Computed values

Q: What does PBEsol + Boltzmann transport with a constant relaxation time give for La2InGe2 (#127) (r2SCAN structure) (remark: the same calculation in r2SCAN missed its lab check on Hall coefficients for a constant mean free path; the mean Hall coefficient's sign depends on the scattering that is assumed; so anisotropic that a polycrystal's value can lie far from the mean)?
A: The weak-field ordinary Hall coefficient at 295 K with the magnetic field along the a axis is -2.10 ×10⁻¹⁰ m³/C, the ordinary Hall coefficient R0 in the low-field limit (T = 295 K, H ∥ c, negative for electrons) is 4.34 ×10⁻¹⁰ m³/C and the direction-averaged ordinary low-field Hall coefficient RH at 295 K (negative for electrons) is 0.043 ×10⁻¹⁰ m³/C.

Task: estimate the ωB97M-V/SMD//B3LYP-D4 result for the aqueous cleavage of the Ti-N bond of Ti(NH2)3-NHTi(NH2)3 (a cluster model of a nitrogen-rich nitride of Ti) by HO2⁻ (keeping its O-O bond) (3 further explicit waters, etchant at 1 mol/L, direct path with no adduct) (remark: this method missed its lab check; the metal has fewer neighbors than in many solids, so may react far more easily than its film; the metal may hold too few waters; ωB97M-V's barriers on metals are below measured ones; forms with a further bridge, which can be much lower, were left out).
Answer: gas-phase electronic energy term in the Gibbs free energy barrier ΔG‡ at 25 °C -38.9 kJ mol⁻¹, implicit solvation term in ΔG‡ (25 °C) 76.3 kJ mol⁻¹, zero-point component ΔE_ZPE of the Gibbs activation energy at 25 °C -10.5 kJ mol⁻¹, thermal enthalpy component of the free energy barrier at 25 °C -0.1 kJ mol⁻¹ and entropic contribution (−TΔS‡) to the Gibbs free energy of activation at 25 °C 1.8 kJ mol⁻¹

Q: What does transition-state theory on optB88-vdW//r2SCAN+rVV10 (no better than guessing on published processes) give for the initial uptake of (cyclopentadienyl)trimethoxohafnium after the inhibitor acetylacetone (enol) (100 Pa; a layer with a one-molecule gap in each cell wherever it stays) on W(110) (bare) against a-Si3N4 terminated by NH2 at 4.3 per nm² and NH at 4.3 per nm² (precursor at 10 Pa) (remark: r2SCAN+rVV10 missed its lab check on sticking probabilities; first steps on ideal surfaces, not a film's selectivity; one patch of a glass that a learned potential made; the limits are for a further step that takes 1 s or no time; the slab has a lower form; this approach missed its lab check on selectivity; uptake on W(110) is rough)?
A: The lower bound on the orders of magnitude by which uptake is faster on W(110) than on Si3N4 at 150 °C is 18.2 and the maximum log10 ratio of uptake rates, W(110) over Si3N4, at 150 °C (upper bound) is 19.3.

Q: What does r2SCAN+rVV10 give for charge-compensated Y/Ti co-doped polar orthorhombic ZrO2 (Pca2_1) with Y on 6.25% and Ti on 3.12% of cation sites and vacancies on 1.56% of O sites (stress-free, one quasi-random Zr29Y2TiO63 cell, uniform polarization reversal with the polar and spacer layers swapping roles)?
A: The mean displacement of the anion sublattice relative to the cation sublattice is 0.522 Å and the anion effective charge Z_eff averaged over its displacement is -1.97 e.

Task: estimate the r2SCAN+rVV10 result for the reaction O-H* + HfCl4 → O-HfCl3* + HCl on dried amorphous SiO2 with 1.4 × 10¹⁴ free OH/cm² and strained, exposed surface Si (1.45 nm² cell) (remark: one patch of a glass that a learned potential made; the slab has a lower form).
Answer: dTS(H–Cl) of the bond formed in the reaction 1.43 Å, dTS(Hf–O) of the bond formed in the reaction 2.04 Å, O–H separation at the saddle point for the bond that breaks 1.39 Å and lower bound on the magnitude of the imaginary vibrational frequency at the transition state 390 cm-1

Q: What does HSE06 ΔSCF on r2SCAN+rVV10 geometries give for a C atom (in C2H6Al; bonded to 3 H and Al; C-Al 2.00 Å) of reacted AlMe2Cl (split into C2H6Al (on O) and Cl (on Zn)) on hydroxylated wz-ZnO(0001) (5.6 μ-OH nm⁻²) (coverage 0.92 per nm²) (remark: not checked against measurements; the slab has an unscreened polarization field; other products may be lower)?
A: The C 1s binding energy shift relative to C bonded to 3 H and Al in gas-phase AlMe2Cl is -3.31 eV.

Q: What does DD-PBE0 give for interstitial H in amorphous Ga-Zn oxide (Ga:Zn = 2:1) (168-atom sample no. 2, Fermi level at the conduction band minimum, against ½H2) (remark: a learned potential made the glass; not checked against measurements)?
A: The ΔEf of the most stable configuration among the sites, q = +1 is 0.03 eV and the formation energy E_f at the most favorable site for charge -1, with the -1 state restricted to the hydride is -0.31 eV.

Task: estimate the r2SCAN result for diffusion of the Si self-interstitial along the (101) twin boundary in C54 TiSi2 (with a the shortest axis and c the longest) (remark: not checked against measurements).
Answer: energy barrier to migration along [010] 0.42 eV

Q: What does HSE06 on r2SCAN geometries give for an O atom (neighbours Ga at 1.89 Å (which has 5 O), Ga at 1.90 Å (3 O), In at 2.16 Å (6 O), Zn at 2.32 Å (5 O); 3.0 Å from the defect) at an O vacancy holding one H (charge 0; as H on metal; the missing O was bonded to 1 Ga and 2 Zn; nearest metals Ga at 1.7 Å, Zn at 1.8 Å, Zn at 2.2 Å, Zn at 2.6 Å and Ga at 3.2 Å) in amorphous 1:3:6 indium-gallium-zinc oxide (remark: a learned potential made the glass; this form is never the stable one in HSE06)?
A: The s-like net spin within the atom's PAW radius is 0.005 electrons and the p component of the local spin magnetization in the PAW sphere is 0.032 electrons.

Q: What does PBEsol ΔSCF on HSE06 geometries give for a Si atom (bonded to 3 C at 1.80 to 1.81 Å; 2.4 Å from the defect's centre; 6.1 Å into the 4H-SiC from the interface at the Si face (0001) of 4H-SiC) at a C vacancy with 3 N in place of 3 Si beside it (charge +3; 3.7 Å into the 4H-SiC from the interface at the Si face (0001) of 4H-SiC) in a stack of SiO2 on the polar faces of 4H-SiC (remark: atoms' shifts narrowly missed their lab check; one small model of the interface; includes a wider rearrangement of the stack; atoms move off their sites; the frozen core made Si's shifts 12% too large in test molecules)?
A: The Si 2p core-level shift relative to the same atom in the defect-free structure is 0.79 eV, the Si 2p chemical shift due to initial-state effects, relative to the same atom in the defect-free system is 1.55 eV and the Si 2p chemical shift due to final-state effects, relative to the same atom in the defect-free system is -0.76 eV.

Q: What does r2SCAN+rVV10//rev-vdW-DF2 give for CHOH adsorbed on Mo(110) with an O precoverage of 6.2 nm⁻² (1.12 nm² cell) (remark: the same calculation in rev-vdW-DF2 missed its lab check on clean surfaces)?
A: The E_form (ref. CH4(g), H2O(g), H2(g)) is 1.25 eV.

Task: estimate the B3LYP-D4/C-PCM result for the second transition state in the aqueous cleavage of the Si-O bond of Si(OSiH3)2(OCH3)-OSiH3 (a cluster model of SiO2) by acid hydrolysis with H3O⁺ (3 further explicit waters, etchant at 1 mol/L, associative path; at this point: Si-O breaks).
Answer: silicon–oxygen separation along the bond to the leaving group 2.315 Å and magnitude of the imaginary frequency ν‡ 111 cm-1

Task: estimate the PBEsol on rescaled r2SCAN geometries result for a free-standing 1.76 nm thick (111) film of Rh (#225) (8 atomic layers, with 8 F atoms/nm² adsorbed in an ordered layer on the top face, 300 K, current along [1-21]) (remark: not checked against measurements; for the clean film: the relaxation wasn't fully converged; for the clean film: functionals differ widely on its moments).
Answer: ballistic conductance ratio G/G_clean (same crystallographic direction) 0.935

Task: estimate the r2SCAN+rVV10 result for the reaction H* + H* → H2(g) (recombinative desorption; both atoms leave one Ge atom) with both atoms from the first of two neighbouring top atoms that aren't dimerised (GeH-H and GeH-H) on biaxially strained H-covered Ge(001)-(2×1), ε = −3.0% (2.41 nm² cell).
Answer: transition-state interatomic distance of the H–H bond made in the reaction 1.26 Å, TS bond length of the shorter of the two Ge–H bonds that are cleaved 1.59 Å, transition-state interatomic distance of the Ge–H bond broken in the reaction, larger of two values 1.71 Å and lower bound on the imaginary vibrational wavenumber of the transition state 1114 cm-1

Q: What does PW6B95-D3(BJ)//ωB97X-D3(BJ) give for the exchange reaction AlH(CH3)2(g) + SiH2Cl2(g) → AlH2(CH3)(g) + SiHCl2CH3(g) (remark: not checked against measurements)?
A: The enthalpic barrier at 298 K from infinitely separated reactants along the singlet reaction path is 55.6 kJ mol⁻¹.

Task: estimate the RPBE result for the coincidence interface of C54 TiSi2(001) with bcc Ta(110) (matched at 6:15 surface cells, rotated by 10.7°, Ta strained by 1.6% and 0.2%, with a the shortest axis and c the longest) (remark: not checked against measurements; an idealized interface; its electronic or magnetic state is unsure).
Answer: W_sep, cleavage plane in TiSi2 behind its interfacial layer 2.56 J/m²

Q: What does DD-PBE0 give for an O vacancy holding one H in amorphous In-Ga-Zn oxide (In:Ga:Zn = 3:1:1) (remark: a learned potential made the glass; not checked against measurements; leaves out levels buried in the valence band; some of its traps are shallow in r2SCAN, and may ionise in a larger cell)?
A: The std. dev. over sites of the occupied defect KS level, charge -1 is 0.36 eV.

Q: What does PBEsol give for NiAs2 (#61) (r2SCAN structure, axes a < b < c)?
A: The ρλ along the a axis at constant λ is 53.4 ×10⁻¹⁶ Ω m², the ρλ along the b axis at constant λ is 49.3 ×10⁻¹⁶ Ω m², the ρ₀λ product along c (constant mean free path approximation) is 36.2 ×10⁻¹⁶ Ω m² and the ρ×λ figure of merit (constant mean free path, from the isotropic average of the conductivity tensor) is 45.0 ×10⁻¹⁶ Ω m².

Task: estimate the r2SCAN-D4//ωB97X-D3(BJ) result for the gas-phase dissociative ionization e⁻ + InHMeCl → InHMe⁺ + Cl + 2 e⁻ (remark: not checked against measurements).
Answer: thermochemical threshold at 0 K 10.55 eV

Task: estimate the r2SCAN result for an O atom (bonded to 3 In; to 4 In without the defect; 2.78 Å from the defect) at an O vacancy holding one H (charge +1; as H on metal; the missing O was bonded to 2 In and 2 Zn; nearest metals Zn at 1.8 Å, Zn at 2.3 Å, In at 2.5 Å, In at 2.6 Å and Zn at 2.8 Å) in In-Zn-O in the amorphous phase (In:Zn at. ratio 1:3) (remark: not checked against measurements; a learned potential made the glass; without the cell's charged background, about 0.2 eV higher per unit of positive charge; with the core hole its sign may differ).
Answer: initial-state O 1s core-level binding energy shift relative to the O average in the defect-free film 0.21 eV and initial-state ΔBE(O 1s) vs. the same atom without the defect 0.19 eV

Task: estimate the HSE06-D3(BJ)//r2SCAN+rVV10 result for the ligand transfer F* + Ga(CH3)3 → CH3* + GaF(CH3)2, which hands CH3 to a top Al atom (originally bonded to 3 O and 3 F) on fluorinated α-Al2O3(0001), θ(F) = 15.3 nm⁻² (1.37 nm² cell) (remark: r2SCAN+rVV10 missed its lab check on barriers; other bonds change too).
Answer: reverse activation barrier relative to the adsorbed products 0.38 eV and overall energy barrier, desorption included (largest energy rise from any state to any later state) 2.00 eV

Task: estimate the LDA result for wz-GaN:Sr,Hf with 12.5% Sr and 12.5% Hf as percentages of all cation sites (stress-free, one quasi-random Ga36Sr6Hf6N48 cell) (remark: the same calculation in r2SCAN+rVV10 missed its lab check).
Answer: high-frequency relative permittivity ε∞ perpendicular to c 6.37 and high-frequency relative permittivity ε∞ along c 6.51

Task: estimate the r2SCAN+rVV10 result for polar orthorhombic (Pca21) Hf0.5Zr0.5O2 with Se on 3.12% of the anion sites (stress-free, one quasi-random Hf16Zr16O62Se2 cell, single domain, axis 1 the long one and 3 along the polarization as counted from fluorite) (remark: not checked against measurements).
Answer: elastic modulus C11 371 GPa, elastic modulus C22 348 GPa, elastic modulus C33 340 GPa, elastic modulus C23 125 GPa, elastic modulus C13 111 GPa and elastic modulus C12 166 GPa

Q: What does PBEsol give for a free-standing 0.61 nm diameter [2-1-10] nanowire of Co (#194) (7 atoms per repeat, 300 K, current along the wire, by projection on atomic spheres) (remark: a lower magnetic state may have been missed)?
A: The fraction of the ballistic conductance carried by undercoordinated atoms is 88.0 %.